1. HfI3 [P-31m], neutral Hf vacancy, 24-atom cell: r²SCAN+D3(BJ) average displacement of first-nearest-neighbor atoms away from the defect site -0.088 Å, greatest distance moved by any host atom 0.349 Å
2. Ca2AgAl7 [P4mm], neutral V_Al defect (site 4 of 5), 40-atom cell: r²SCAN average displacement of first-nearest-neighbor atoms away from the defect site -0.030 Å, greatest distance moved by any host atom 0.261 Å
3. CdZn3S3Se [Amm2], neutral Zn_Cd defect, 32-atom cell: r²SCAN average displacement of first-nearest-neighbor atoms away from the defect site -0.153 Å, greatest distance moved by any host atom 0.162 Å
4. LiNiF3 [R-3], neutral V_Ni defect (site 2 of 2), 40-atom cell: r²SCAN average displacement of first-nearest-neighbor atoms away from the defect site 0.111 Å, greatest distance moved by any host atom 0.236 Å
5. SnSi6 [Cm], neutral V_Sn defect (site 1 of 2), 42-atom cell: GGA-PBEsol average displacement of first-nearest-neighbor atoms away from the defect site -0.639 Å, greatest distance moved by any host atom 0.752 Å
6. Mg2CdHg4Te7 [Cm], neutral V_Te defect (site 7 of 7), 42-atom cell: r²SCAN average displacement of first-nearest-neighbor atoms away from the defect site -0.367 Å, greatest distance moved by any host atom 1.085 Å
7. Mg3Pd4Al [I4/mmm], neutral V_Pd defect, 32-atom cell: r²SCAN average displacement of first-nearest-neighbor atoms away from the defect site -0.013 Å, greatest distance moved by any host atom 0.100 Å
8. Ti4Pt4GeSi3 [I-42m], neutral Ti_Pt defect, 24-atom cell: r²SCAN average displacement of first-nearest-neighbor atoms away from the defect site 0.014 Å, greatest distance moved by any host atom 0.041 Å
9. Zn4SSe3 [Cm], neutral V_Se defect (site 3 of 3), 32-atom cell: r²SCAN average displacement of first-nearest-neighbor atoms away from the defect site -0.281 Å, greatest distance moved by any host atom 0.647 Å
10. Ga5Al2As4Sb3 [P1], neutral Sb-on-Ga antisite (site 5 of 5), 42-atom cell: r²SCAN average displacement of first-nearest-neighbor atoms away from the defect site 0.268 Å, greatest distance moved by any host atom 0.323 Å
11. Cu2GeSeTe2 [Cmc21], neutral Se vacancy, 36-atom cell: r²SCAN average displacement of first-nearest-neighbor atoms away from the defect site 0.004 Å, greatest distance moved by any host atom 0.541 Å
12. Mg3Si2 [P4/mbm], neutral Mg vacancy (4-fold site), 40-atom cell: r²SCAN average displacement of first-nearest-neighbor atoms away from the defect site -0.035 Å, greatest distance moved by any host atom 0.127 Å
13. Ba3Ti2S7 [I4/mmm], neutral Ba vacancy (9-fold site), 24-atom cell: r²SCAN average displacement of first-nearest-neighbor atoms away from the defect site 0.032 Å, greatest distance moved by any host atom 0.187 Å
14. Fr2HCl [R-3m], neutral V_Fr defect, 28-atom cell: r²SCAN average displacement of first-nearest-neighbor atoms away from the defect site 0.298 Å, greatest distance moved by any host atom 0.350 Å
15. Zn3Se2Te [P3m1], neutral Te-on-Se antisite (site 1 of 2), 24-atom cell: r²SCAN average displacement of first-nearest-neighbor atoms away from the defect site 0.117 Å, greatest distance moved by any host atom 0.132 Å
16. Y4Bi3 [I-43d], neutral Y vacancy, 28-atom cell: r²SCAN average displacement of first-nearest-neighbor atoms away from the defect site -0.030 Å, greatest distance moved by any host atom 0.253 Å
17. MgCr3Fe2O8 [R3m], neutral V_Fe defect (6-fold site), 28-atom cell: r²SCAN average displacement of first-nearest-neighbor atoms away from the defect site 0.144 Å, greatest distance moved by any host atom 0.172 Å
18. FeRh4AuGa2 [P4/mmm], neutral Rh_Ga defect (next to 4 Fe and 8 Rh), 32-atom cell: GGA-PBEsol average displacement of first-nearest-neighbor atoms away from the defect site -0.003 Å, greatest distance moved by any host atom 0.126 Å
19. NiBiSe [P213], neutral Bi_Ni defect, 24-atom cell: r²SCAN average displacement of first-nearest-neighbor atoms away from the defect site 0.327 Å, greatest distance moved by any host atom 0.376 Å
20. MgAg2GeTe4 [I-42m], neutral Ge-on-Mg antisite, 32-atom cell: r²SCAN average displacement of first-nearest-neighbor atoms away from the defect site -0.005 Å, greatest distance moved by any host atom 0.018 Å
21. Ba4GeP [P4/mmm], neutral V_Ge defect, 24-atom cell: r²SCAN average displacement of first-nearest-neighbor atoms away from the defect site 0.121 Å, greatest distance moved by any host atom 0.122 Å
22. TaNb7As3P5 [C2], neutral Nb-on-As antisite (next to 6 Nb), 32-atom cell: r²SCAN average displacement of first-nearest-neighbor atoms away from the defect site 0.079 Å, greatest distance moved by any host atom 0.248 Å
23. LiBa2PtO6 [Fm-3m], neutral V_Ba defect, 40-atom cell: r²SCAN average displacement of first-nearest-neighbor atoms away from the defect site 0.048 Å, greatest distance moved by any host atom 0.120 Å
24. Zr2NiS4 [Cm], neutral Zr-on-Ni antisite, 35-atom cell: r²SCAN average displacement of first-nearest-neighbor atoms away from the defect site 0.158 Å, greatest distance moved by any host atom 0.401 Å
25. Pb7SSe5Te [Cm], neutral V_Pb defect (site 5 of 7), 42-atom cell: r²SCAN average displacement of first-nearest-neighbor atoms away from the defect site 0.087 Å, greatest distance moved by any host atom 0.134 Å
26. Sn5HgSe6 [C2/m], neutral V_Sn defect (site 3 of 3), 36-atom cell: r²SCAN average displacement of first-nearest-neighbor atoms away from the defect site 0.191 Å, greatest distance moved by any host atom 0.547 Å
27. Y2Ru3Cu [R-3m], neutral Cu_Ru defect, 24-atom cell: r²SCAN average displacement of first-nearest-neighbor atoms away from the defect site -0.002 Å, greatest distance moved by any host atom 0.051 Å
28. ZrTi2Al5 [C2/m], neutral V_Zr defect, 32-atom cell: r²SCAN average displacement of first-nearest-neighbor atoms away from the defect site -0.060 Å, greatest distance moved by any host atom 0.117 Å
29. Sc5GaN6 [C2/m], neutral V_Sc defect (site 1 of 3), 36-atom cell: r²SCAN average displacement of first-nearest-neighbor atoms away from the defect site 0.114 Å, greatest distance moved by any host atom 0.141 Å
30. CsRbC2 [Pnma], neutral Cs_Rb defect, 32-atom cell: r²SCAN average displacement of first-nearest-neighbor atoms away from the defect site 0.088 Å, greatest distance moved by any host atom 0.127 Å
31. Sc3IrGa5 [P31m], neutral V_Ga defect (9-fold site), 27-atom cell: r²SCAN average displacement of first-nearest-neighbor atoms away from the defect site -0.010 Å, greatest distance moved by any host atom 0.055 Å
32. Ti6N5 [C2/m], neutral N vacancy (site 2 of 3), 33-atom cell: r²SCAN average displacement of first-nearest-neighbor atoms away from the defect site 0.056 Å, greatest distance moved by any host atom 0.064 Å